First-principles data

| formula | symmetry | system | theory | electronic DOS in a window of about ±0.4 eV centered on the Fermi energy [states/eV per atom] |
|---|---|---|---|---|
| Cu₁₀SrZr | Pmmm | - | MS-PBEl | 0.529 |
| AuF₄Sr | I4/mcm | neutral Au on the Sr site (Au_Sr), cell size N_atoms = 24 | r2SCAN+SOC | 0.445 |
| LaNiPt₄ | P3̄1m | neutral La vacancy defect (v_La) (next to 18 Pt), cell size N_atoms = 36 | HSE | 0.543 |
| AuCu₅Sn₂ | Amm2 | As-on-Sn substitution (As_Sn) (site 2 of 2), 25% As doping | MS2 | 0.285 |